Simulation summary

Calculations on C_i near the nitrided SiO2/4H-SiC(11-20) interface (2.3 Å into the 4H-SiC from interface 2, bonded to 1 C + 1 N + 1 Si at charge +2, bonded to 4 Si at charge -1) with HSE06 (remark: one site in one model; the defect moves or rebonds away from this site; this method missed its lab check; includes rebonding) yield a Franck–Condon level for +1 → 0 above the valence band top of 4H-SiC of 1.82 eV, a lattice relaxation energy following the vertical +1 → 0 transition of 0.72 eV, a Franck–Condon level for 0 → +1 above the valence band top of 4H-SiC of 0.28 eV, a lattice relaxation energy following the vertical 0 → +1 transition of 0.82 eV and a ΔQ (+1/0) of 6.6 amu^½ Å.
Calculations on a near-interface carbon interstitial in Al2O3/4H-SiC(0001) (interface 1 between 4H-SiC (Si face, (0001)) and amorphous Al2O3, 1.1 Å into the Al2O3, bonded to 1 Al + 2 O at charge +2, to 3 Al + 1 O at charge -2) with HSE06 (remark: one site in one model; a metastable level; includes a wider rearrangement of the stack; its depth differs with its charge; this method missed its lab check; includes rebonding) yield a Franck–Condon level for 0 → -1 above the valence band top of 4H-SiC of 3.48 eV, a lattice relaxation energy following the vertical 0 → -1 transition of 0.82 eV, a Franck–Condon level for -1 → 0 above the valence band top of 4H-SiC of 0.71 eV, a lattice relaxation energy following the vertical -1 → 0 transition of 1.95 eV and a ΔQ (0/-1) of 18.4 amu^½ Å.